DFT results

We ran GGA-PBE on RbCaYTe$_{3}$ (space group Cmcm, no. 63) and found that its harmonic mean of the directional hole effective masses is 0.878 m_e.
We ran r²SCAN on CsSnClBr$_{2}$ (space group Pmmm, no. 47) and found that its harmonic mean of the directional hole effective masses is 0.364 m_e.
When InBPSb (space group P3m1, no. 156) is calculated with PBE+D3, the harmonic mean of the directional hole effective masses is 0.205 m_e.
When WMoS$_{2}$Te$_{2}$ (space group P3m1, no. 156) is calculated with PBE+D3(BJ), the harmonic mean of the directional hole effective masses is 0.856 m_e.
We ran GGA-PBE on Li$_{2}$NbBiO$_{6}$ (space group R$\bar{3}$, no. 148) ((1+1) SL) and found that its harmonic mean of the directional hole effective masses is 2.246 m_e.
When LaLu$_{2}$AlO$_{6}$ (space group R3, no. 146) is calculated with GGA-PBEsol, the harmonic mean of the directional hole effective masses is 2.520 m_e.
When BaSrCa$_{2}$N$_{2}$Cl$_{2}$ (space group R3m, no. 160) ((2+2) SL) is calculated with GGA-PBE (remark: doubtful), the harmonic mean of the directional hole effective masses is 4.088 m_e.
When CsRbSn2Br6 (space group P4/mmm) (1 + 1 superlattice) is calculated with GGA-PBE, the harmonic mean of the directional hole effective masses is 0.062 m_e, the Voigt–Reuss–Hill shear modulus is 8.38 GPa, the E$_{Hill}$ is 21.97 GPa, the Poisson's ratio (Hill) is 0.311, the speed of sound (longitudinal, polycrystalline) is 2.821 km s⁻¹ and the shear sound speed (polycrystalline) is 1.478 km s⁻¹.
We ran PBEsol+D3 on La$_{2}$AlGaO$_{6}$ (space group P4/mmm, no. 123) ((1+1) SL) (remark: doubtful) and found that its harmonic mean of the directional hole effective masses is 0.917 m_e.
We ran GGA-PBEsol on LaYBr$_{3}$Cl$_{3}$ (space group P3, no. 143) ((2+2) SL) (remark: doubtful) and found that its harmonic mean of the directional hole effective masses is 1.078 m_e.
We ran optB88-vdW on MoTeSe (space group R3m, no. 160) and found that its harmonic mean of the directional hole effective masses is 1.063 m_e, its Voigt–Reuss–Hill shear modulus is 26.34 GPa, its E$_{Hill}$ is 65.78 GPa, its second-order elastic constant C$_{11}$ is 137.7 GPa, its second-order elastic constant C$_{12}$ is 38.51 GPa and its second-order elastic constant C$_{13}$ is 15.38 GPa.
We ran GGA-PBEsol on BiScO$_{3}$ (space group R3c, no. 161) (remark: doubtful) and found that its harmonic mean of the directional hole effective masses is 2.005 m_e.